First-principles data

HgMg4ZnS4Se2 (Cm, #8), Bi(S) (site 1 of 4), 1 out of 8 by TPSS (remark: doubtful: it includes the strain energy of another functional's geometry) => substitutional energy 3.54 eV
Mg2GeSiN4 (Pc, #7), O(N) (site 2 of 4), 1 out of 16 by DFT (LDA) (remark: doubtful: it includes the strain energy of another functional's geometry) => substitutional energy -0.42 eV
TaNbCN (R3m, #160), Sb(Nb), 1 out of 7 by LAK (remark: doubtful: it includes the strain energy of another functional's geometry) => substitutional energy 5.84 eV
MgZnSn2O6 (R3), Bi substituting for Zn, 1 in 4 by SevenNet-l3i5 (machine-learned potential) => substitutional energy 1.96 eV
rutile titanium dioxide (P42/mnm, #136), F(O), doped at 1 in 16, biaxially strained by -1.2% in the (001) plane by revPBE => substitutional energy -0.58 eV
Li2FeCoP2 (P-4m2, #115), Ni(Li), 1 out of 8 by DFT (PBE) => substitutional energy 0.77 eV
fcc gold, Fe(Au), 1 out of 27 by MS2 (remark: doubtful: it includes the strain energy of another functional's geometry) => substitutional energy 0.41 eV
TiNbSi4 (F222), Zr substituting for Ti, 1 in 6 by DFT (PBEsol) => substitutional energy 0.16 eV
TiMoCo (Ima2), Ni substituting for Co, 1 in 8 by DFT (r2SCAN) (remark: doubtful: it includes the strain energy of another functional's geometry) => substitutional energy -0.25 eV
Ca2Be4As3P (P1, #1), Se(As) (site 2 of 3), 1 out of 15 by DFT (r2SCAN) (remark: doubtful) => substitutional energy 0.06 eV
SnSi5Ge6 (Pm), Ga substituting for Si (site 4 of 5), 1 in 10 by DFT (PBEsol) (remark: doubtful: it includes the strain energy of another functional's geometry) => substitutional energy 0.07 eV
LaY2LuO6 (P3m1), Sn substituting for Lu, 1 in 4 by SevenNet-l3i5+D3(BJ) (machine-learned potential) => substitutional energy 6.06 eV